DFT results

a Si vacancy defect near the (001) Si/HfO2 interface (3.0 Å into the Si from interface 2, the lower (001) face of Si against HfO2, at a site bonded to 4 Si) was studied in HISS (remark: one site in one model; a nearby site is lower; a lower state of another sort isn't counted; not converged with the cell's size; a broken-symmetry spin state; the same calculation in HSE06 missed its lab check), where its effective correlation energy U for defect charge q = +1 equals 0.25 eV and its effective correlation energy U for defect charge q = 0 equals 0.71 eV.
A complex of a substitutional carbon impurity at the oxygen site and a substitutional chlorine impurity at the oxygen site in m-ZrO2 (charge -2, spin 1/2, on the O site with 4 Zr at a mean 2.21 Å and the O site with 3 Zr at a mean 2.09 Å, about C1 symmetry, nucleus: Zr with 7 O at 2.06 to 2.28 Å, 3.11 Å from the atom with the most spin) was studied in DFT-HSE06, where its spin-up minus spin-down electron count in the atom's Voronoi cell equals 0.181 electrons, its s contribution to the site's PAW-sphere spin magnetisation equals 0.011 electrons, its PAW-sphere p spin population of the atom equals 0.001 electrons, its d contribution to the site's PAW-sphere spin magnetisation equals 0.126 electrons and its f-orbital spin population in the atom's PAW sphere equals 0.001 electrons.
Within LAK with a full core hole on r2SCAN geometries, an O atom (neighbours Ga at 1.81 Å (which has 4 O), Zn at 1.91 Å (4 O), Zn at 1.93 Å (4 O); 3.76 Å from the defect) at an O vacancy (charge 0; the missing O was bonded to 2 Ga and 1 Zn; nearest metals Ga at 1.6 Å, Ga at 1.6 Å, Zn at 2.9 Å, Zn at 3.4 Å and Zn at 3.4 Å) in amorphous Ga-Zn-O with Ga:Zn = 1:2 (remark: such values missed their lab check; a learned potential made the glass; includes a lasting rearrangement of the glass) is found to have a ΔE_onset (O K-edge XAS, relative to the same atom without the defect) of -0.25 eV and a shift in the center of gravity of the O K-edge absorption relative to the same atom without the defect of 0.41 eV.
A complex of a substitutional aluminum impurity at the hafnium site and a substitutional silicon impurity at the hafnium site in ferroelectric orthorhombic HfO2 (charge 0, spin 1/2, about C1 symmetry, nucleus: Si with 4 O at 1.64 to 1.67 Å, part of the defect, 2.82 Å from the atom with the most spin) was studied in DFT-HSE06 (remark: a lower, rearranged state exists; the electron may be partly the host's own; the isotropic part lacks core polarization), where its isotropic hyperfine interaction with the ²⁹Si nucleus equals 3.16 MHz and its silicon-29 dipolar hyperfine coupling constant (A∥ − A_iso)/2 equals -0.34 MHz.
An ordered monolayer of the phosphonic acid C7H9O3P (R-PO(OH)2 → RPO3H* + ½ H2, R = benzyl) on bare TiN(100) was studied in r2SCAN+rVV10 on rev-vdW-DF2 geometries (remark: this kind of calculation missed its lab check), where its surface coverage that minimizes the energy per molecule (out of 3.2, 3.74 and 4.48) equals 3.74 molecules/nm².
A complex of a boron-on-nitrogen antisite defect and a substitutional oxygen impurity at the nitrogen site in h-BN (P6_3/mmc) (at the measured lattice, charge 0, spin 1/2, about C1 symmetry, nucleus: N with 3 B at 1.44 to 1.45 Å, 3.27 Å from the atom with the most spin, the higher in isotropic coupling's size of 2 such) was studied in DFT-HSE06, where its ¹⁴N A-tensor eigenvalue of smallest magnitude equals 3.02 MHz, its intermediate-magnitude principal value of the ¹⁴N hyperfine tensor equals 3.08 MHz, its largest-magnitude principal component of the nitrogen-14 hyperfine interaction equals 6.13 MHz and its core contribution to A_iso(¹⁴N) equals -0.86 MHz.
a 5-layer MoS2 slab with the stacking sequence AbA-BcB-AbA-CaC-AbA (bottom-up stacking notation, uppercase anions) was studied in rev-vdW-DF2 (remark: not checked against measurements; this method probably binds layers somewhat too strongly), where its interlayer binding energy Eb per interface equals 22.66 meV/Å².
Within DFT-HSE06, F_O in a-InGaZnO4 (O site, original bond lengths 1.82 Å (Ga), 2.01 Å (Zn), 2.11 Å (In)) (remark: a learned potential made the glass; not checked against measurements; one site in one model; includes a lasting rearrangement of the glass) is found to have a Fermi level, counted upwards from the conduction band minimum, at which the ion takes two electrons and parts into a neutral O vacancy and a distant ion (charge +1) of 0.33 eV.
Within PBE0-D3(BJ)/SMD//B3LYP-D4 with no outer waters, the aqueous equilibrium [Co(NO3)(H2O)5]²⁺ + NO3⁻ ⇌ [Co(NO3)2(H2O)4]⁺ + H2O (ligand, in any protonation state: nitrate) (remark: the same calculation in ωB97M-V/SMD missed its lab check; the method's mean absolute error on like measurements is 10.0 log units) is found to have a common logarithm of the equilibrium binding constant at 25 °C of 3.7.
Within HSE06 on r2SCAN geometries, a Ga atom (neighbours O at 1.82, 1.84, 1.86 and 1.86 Å; nearest metal Ga at 2.97 Å; 4.01 Å from the defect) at an O vacancy holding one H (charge 0; as H on metal; the missing O was bonded to 3 Ga; nearest metals Ga at 1.9 Å, Ga at 2.1 Å, Ga at 2.1 Å, Ga at 3.1 Å and Ga at 3.6 Å) in a-Ga2O3 (remark: a learned potential made the glass; this form is never the stable one in HSE06) is found to have an atomic s spin population ρs in the PAW sphere of 0.008 electrons, an atomic p spin population (PAW sphere) of 0.007 electrons and a l = 2 spin population in the atom's PAW augmentation sphere of 0.001 electrons.
Within r2SCAN with semicore states, a Zn atom (bonded to 4 O at 1.91 to 2.01 Å) in amorphous In-Zn oxide (In:Zn = 1:3) (defect-free, quenched sample 6) (remark: such values missed their lab check; a learned potential made the glass) is found to have a ⁶⁷Zn quadrupolar coupling constant C_Q of -19.5 MHz.
Within PBEsol on r2SCAN geometries, Cd migration by the vacancy mechanism in NiAl (Pm-3m) (on Ni's site, paired with a vacancy of Ni, rich limits set by the pure elements or spontaneous vacancies, ignoring other compounds) (remark: the same calculation in r2SCAN missed its lab check; an upper bound; diffusion in real samples may be far faster) is found to have a diffusion activation energy at the equilibrium vacancy concentration under Ni-rich conditions of 3.65 eV and a diffusion activation energy at the equilibrium vacancy concentration under Al-rich conditions of 2.53 eV.